DFT (r2SCAN) run on CuNiScSi2 (space group I-4m2, #119), (101) facet, terminated by Cu over Si finished: work function Φ = 4.87 eV
DFT (r2SCAN) run on Al2YSi2 (space group P-3m1, #164), (0001) facet, terminated by Al over Si finished: work function Φ = 4.20 eV
DFT (r2SCAN) run on cubic Laves phase Cr2Nb, (110) facet, terminated by a half layer of Cr over NbCr finished: work function Φ = 4.34 eV
DFT (r2SCAN) run on SnHgCu2Se2S2 (space group C2, #5), (110) facet, terminated by S over Cu finished: work function Φ = 6.06 eV
r2SCAN+rVV10 run on CaSbSe2F (space group P4/nmm), (001) surface, ending in Se over Sb finished: work function Φ = 4.58 eV
DFT (r2SCAN) run on ErAgPb (space group P-62m), (11-21) surface, ending in half a plane of AgPb over 2 Pb finished: work function Φ = 4.20 eV
DFT (r2SCAN) run on LaPtSn (space group P-62m), (11-21) surface, ending in PtSn over La finished: work function Φ = 3.89 eV
DFT (r2SCAN) run on A15 SnTa3, (211) facet, terminated by Ta over TaSn finished: work function Φ = 4.01 eV
DFT (r2SCAN) run on Ga2Ir4FeMg (space group P4/mmm, #123), (100) facet, terminated by MgIr2Ga over FeIr2Ga finished: work function Φ = 4.59 eV
r2SCAN+rVV10 run on PtPd5Ba12 (space group C2/m, #12), (001) facet, terminated by 3 Ba over 3 Pd finished: work function Φ = 2.45 eV
DFT (r2SCAN) run on Zr2Mg (space group R-3m, #166), (10-11) facet, terminated by Zr over Mg finished: work function Φ = 3.76 eV
DFT (r2SCAN) run on palladium dioxide (space group Pnnm, #58), (110) facet, terminated by O over O and 2 Pd finished: work function Φ = 7.52 eV